DFT results

At the HSE level, an erbium-for-boron substitution in Al₇BN₈ (space group Cm) (ordered phase of the alloy) (remark: this charge state isn't settled) shows a nearest-neighbour Er–N distance, charge state 0 of 2.18 angstrom, an off-center displacement of Er (charge state 0) of 0.18 angstrom, a nearest-neighbour Er–N distance, charge state -2 of 2.17 angstrom and an off-center displacement of Er (charge state -2) of 0.16 angstrom.